Calculated properties

Formula & Space group & System & Theory & Remark & Result \\
\hline
amorphous Ga-Zn oxide (Ga:Zn = 1:5) & - & Zn atom (bonded to 4 O; 3.51 Å from the defect) at an O vacancy (charge +2; the missing O was bonded to 1 Ga and 3 Zn; nearest metals Zn at 2.3 Å, Zn at 2.4 Å, Ga at 2.7 Å, Zn at 2.7 Å and Zn at 3.2 Å) & r2SCAN meta-GGA & not checked against measurements; a learned potential made the glass; without the cell's charged background, about 0.2 eV higher per unit of positive charge; with the core hole its sign may differ & Zn 1s binding energy shift in the initial-state approximation, relative to the Zn mean in the pristine film -0.22 eV; initial-state Zn 1s core-level binding energy shift relative to the same atom in the defect-free structure 0.26 eV \\
the gas-phase dissociation RhCl(CO) → RhCl + CO & - & - & PBE0-D3(BJ)//ωB97X-D3(BJ) & not checked against measurements; a ground state's spin is unsure & bond dissociation energy (BDE) at 0 K 2.08 eV \\
isolated neutral Mn–Bi atom pair & - & lowest electronic state found, classical scattering, repulsive part of the potential, vs. center-of-mass energy & scalar-relativistic LDA & not checked against measurements & transport cross section at 100 eV 4.85 Å²; transport cross section at 300 eV 3.05 Å²; transport cross section at 1000 eV 1.67 Å²; transport cross section at 3000 eV 0.913 Å² \\
wurtzite polymorph of ZnO with S substituting for 4.17 of every 100 anions & - & Zn$_{48}$O$_{46}$S$_{2}$ periodic cell, no epitaxial constraint, relaxed lattice, free of domain walls & r2SCAN+rVV10 & not checked against measurements & piezoelectric coefficient e$_{33}$ 1.30 C/m2; piezoelectric coefficient e$_{31}$ -0.64 C/m2; piezoelectric coefficient e$_{15}$ -0.51 C/m2; substrate-clamped piezoelectric coefficient (e$_{31}$,f) -1.31 C/m2 \\
alpha-quartz SiO$_{2}$ & - & Si self-interstitial, charge +3, spin 1/2, about C1 symmetry, nucleus: O with 2 Si at 1.60 to 1.62 Å, 3.28 Å from the atom with the most spin & r2SCAN on HSE06 geometries & this charge is never the stable one; in a test radical the isotropic part was over 25% off the all-electron value & isotropic hyperfine interaction with the oxygen-17 nucleus -7.53 MHz; axial component of the ¹⁷O hyperfine tensor, (A∥ − A$_{iso}$)/2 -2.32 MHz \\
HO$_{2}$⁻-induced Si–O scission in Si(OSiH$_{3}$)F$_{2}$-OSiH$_{3}$ (a cluster mimicking SiO$_{2}$) in aqueous medium via a pathway that preserves the reagent's O–O bond & - & 3 added explicit waters, c(etchant) = 1 mol/L, along the associative path & PBE0-D3(BJ)/SMD//B3LYP-D4 & this method missed its lab check & ΔG$_{TS4}$ relative to the sum of the isolated reactants (Si-O scission, T = 25 °C) 19.5 kJ/mol; ΔG$_{PC}$ relative to isolated reactants (T = 25 °C) -16.2 kJ/mol \\
amorphous InGaZnO4 & - & O atom (neighbours Ga at 1.83 Å (which has 4 O), Zn at 1.97 Å (4 O), Zn at 2.04 Å (4 O), In at 2.41 Å (5 O); 2.52 Å from the defect) at interstitial H (charge -1; as H on metal; nearest metals In at 1.9 Å, Zn at 2.1 Å, Ga at 2.1 Å, Zn at 2.3 Å and In at 3.1 Å) & r2SCAN meta-GGA & not checked against measurements; a learned potential made the glass; usually not the lowest form at this charge; without the cell's charged background, about 0.2 eV higher per unit of positive charge; with the core hole its sign may differ & O 1s binding energy shift in the initial-state approximation, relative to the O mean in the pristine film 0.18 eV; initial-state O 1s core-level binding energy shift relative to the same atom in the defect-free structure -0.40 eV \\
monoclinic HfO$_{2}$ & - & defect pair of S replacing O and F in an interstitial position, charge -1, on the O site with 3 Hf at 2.04 to 2.14 Å, atom: Hf with 6 O at 2.04 to 2.38 Å, 1 F at 2.14 Å and 1 S at 2.41 Å, 2.1 Å from the defect & PBEsol ΔSCF on r2SCAN geometries & such values missed their lab check, which had only other elements; the frozen core may make Hf's shifts 10 to 20% too large & Hf 4f core-level shift relative to the perfect crystal -0.50 eV \\
gas-phase dissociation InH3(NHMe2) → InH2(NHMe2) + H & - & - & ωB97M-V//ωB97X-D3(BJ) & not checked against measurements & bond dissociation energy (BDE) at 0 K 3.21 eV \\
Re$_{2}$Al & I4/mmm & 0.2 at% Al above stoichiometry & PBEsol + transition-state theory with r2SCAN vibrations & the same calculation in r2SCAN missed its lab check on diffusion in compounds; a lower path may exist & activation energy for net-transport (non-tracer) diffusion of Re along the c axis at 300 °C 5.60 eV; log₁₀ of the c-axis Re diffusivity for net mass transport (not the tracer diffusivity) in cm²/s at 100 °C -77.2; log₁₀ of the c-axis Re diffusivity for net mass transport (not the tracer diffusivity) in cm²/s at 300 °C -50.8; log₁₀ of the c-axis Re diffusivity for net mass transport (not the tracer diffusivity) in cm²/s at 400 °C -43.5 \\
one Na atom on free-standing monolayer h-BN with a single B vacancy whose 3 rim atoms are replaced by O & - & - & rev-vdW-DF2 on r2SCAN+rVV10 geometries & not checked against measurements & penetration barrier through the sheet from the landing site 3.41 eV \\
amorphous Ga-Zn oxide (Ga:Zn = 5:1) & - & O atom (bonded to 3 Ga; 3.05 Å from the defect) at interstitial H (charge +1; as a hydroxyl; nearest metals Zn at 2.4 Å, Ga at 2.6 Å, Ga at 2.6 Å, Zn at 2.8 Å and Zn at 2.8 Å) & LAK on r2SCAN geometries & such values missed their lab check; a learned potential made the glass & C_Q (e²qQ/h) of ¹⁷O 5.60 MHz \\
F-43m 3C-SiC with In impurities filling 3.7% of the Si sites (N_In = 1.8×10²¹ cm⁻³) & - & periodic charge-neutral doping, pristine r2SCAN lattice constants, SOC not included & r2SCAN meta-GGA & not checked against measurements; its carriers are neither clearly free nor bound & doping-induced conduction band edge shift (aligned at the host cores) 0.110 eV; unfolded weight at the conduction band edge E$_{c}$ 96 %; In character at the bottom of the conduction band 3.6 %; conduction-band-edge spin splitting ΔE$_{c}$ (minority − majority) 0.008 eV \\
gas-phase ligand exchange between B(CH$_{3}$)$_{3}$ and Zn(C$_{2}$H$_{5}$)$_{2}$ to form B(CH$_{2}$CH$_{3}$)(CH$_{3}$)$_{2}$ and Zn(C$_{2}$H$_{5}$)(CH$_{3}$) & - & - & ωB97X-D3(BJ) & - & entropy of the singlet transition state for step 1 of 2 relative to the separated reactants at 298 K and 1 bar -202.0 J/(mol K); zero-point vibrational energy (ZPVE) of the transition state relative to the separated reactants for singlet step 1 of 2 10.0 kJ/mol \\
amorphous Ga2O3 & - & O atom (bonded to 3 Ga; 3.59 Å from the defect) at an O vacancy holding one H (charge +1; as H on metal; the missing O was bonded to 3 Ga; nearest metals Ga at 1.7 Å, Ga at 1.9 Å, Ga at 2.5 Å, Ga at 3.1 Å and Ga at 3.5 Å) & r2SCAN meta-GGA & not checked against measurements; a learned potential made the glass; without the cell's charged background, about 0.2 eV higher per unit of positive charge; with the core hole its sign may differ & O 1s binding energy shift in the initial-state approximation, relative to the O mean in the pristine film 1.00 eV; initial-state O 1s core-level binding energy shift relative to the same atom in the defect-free structure 0.14 eV \\
amorphous In-Ga-Zn oxide (In:Ga:Zn = 1:1:2) & - & O atom (bonded to 1 In and 3 Zn at 1.96 to 2.12 Å), defect-free, quenched sample 5 & r2SCAN with semicore states & such values missed their lab check; a learned potential made the glass & C_Q (e²qQ/h) of ¹⁷O 4.00 MHz \\
cubic AlP & - & In replacing Al, 1e20 neutral defects per cm³ at 300 K, in the relaxation time approximation & HSE06 (partly with r2SCAN force constants) + T-matrix and Boltzmann transport & the same calculation in r2SCAN missed its lab check & frequency below which phonons contribute 50% of κ$_{L}$ 3.9 THz; MFP below which phonons contribute 50% of the lattice thermal conductivity 84 nm \\
AlN & - & H in an interstitial position & r2SCAN with HSE06 band edges & the host's gap may be too narrow & (+/−) transition level above the valence band 3.25 eV; (+/−) transition level below the conduction band 2.35 eV \\
gas-phase dissociative electron attachment e⁻ + InMe2(OiPr) → InMe(OiPr)⁻ + CH3 & - & - & B2GP-PLYP-D3(BJ)//ωB97X-D3(BJ) & not checked against measurements & thermodynamic threshold energy at 0 K 0.80 eV \\
the reaction CH* → C* + H* on Si-terminated CoSi2(111) & - & - & harmonic transition-state theory on rev-vdW-DF2 & this method missed its lab check on barriers; the surface itself rearranges & log10 of the forward rate coefficient in s⁻¹ at 200 °C 1.2; log10 of the forward rate coefficient in s⁻¹ at 300 °C 3.4; log10 of the forward rate coefficient in s⁻¹ at 400 °C 4.9; log10(k$_{rev}$/s⁻¹) at 300 °C, per site at unit coverages 7.5 \\
surface reaction C$_{2}$H$_{4}$_ads → CH$_{2}$CH_ads + H_ads on single-crystal Ru(10$\bar{1}$5) & - & - & harmonic transition-state theory on r2SCAN+rVV10//rev-vdW-DF2 & the same calculation in rev-vdW-DF2 missed its lab check on barriers & log10 of the forward rate coefficient in s⁻¹ at 200 °C 8.6; log10 of the forward rate coefficient in s⁻¹ at 300 °C 9.4; log10 of the forward rate coefficient in s⁻¹ at 400 °C 10.0; log10(k$_{rev}$/s⁻¹) at 300 °C, per site at unit coverages 6.4; base-10 logarithm of the reactive sticking coefficient at 300 °C 0.0 \\
bixbyite In$_{2}$O$_{3}$ & Ia$\bar{3}$ & Ga replacing In, at the 8a Wyckoff position, CN = 6 (O), d$_{avg}$ = 2.18 Å, growth conditions most favourable for incorporation, Δμ(Ga) = -3.58 eV, Δμ(In) = -2.98 eV, zero = pure element & r2SCAN with HSE06 band edges & not checked against measurements & charge-state 0 formation energy (E$_{F}$ at the VB maximum) 0.44 eV; formation energy ΔE$_{f}$ with the Fermi level at the center of the bandgap 0.44 eV \\
the gas-phase abstraction Ni(tmeda)Cl2 + CH3 → Ni(tmeda)Cl + CH3Cl & - & tmeda: tetramethylethylenediamine & ωB97X-D3(BJ) & spin-contaminated & Δ‡S at 298 K and 1 bar (doublet PES, referenced to separated reactants) -148.4 J/(mol K); zero-point energy correction to the activation enthalpy from separated reactants (doublet pathway) 13.6 kJ/mol \\
Cu2As & P4/nmm & averaged over orientations, single crystal with fully diffuse surfaces & RPBE + a Boltzmann size-effect model & not checked against measurements; its bulk resistivity comes from a calculation that missed its lab check & electrical resistivity as a 5 nm thin film at 295 K 27.8 micro-ohm cm; electrical resistivity as a 10 nm thin film at 295 K 22.5 micro-ohm cm; electrical resistivity as a 20 nm thin film at 295 K 19.8 micro-ohm cm; electrical resistivity as a 50 nm thin film at 295 K 18.3 micro-ohm cm \\